DFT results

Crystal  Space group  Case  Functional  Remark  Formation enthalpy [eV]
SrAu4Sn  F-43m  neutral vacancy on the Sn sublattice, 24-atom supercell, referenced to the pure elements  MACE-MPA-0 (machine-learned potential)  -  0.30
RbTl3I4  Cmmm  neutral O in an interstitial position, 32-atom supercell, referenced to the pure elements  LDA  doubtful: it includes the strain energy of another functional's geometry  0.40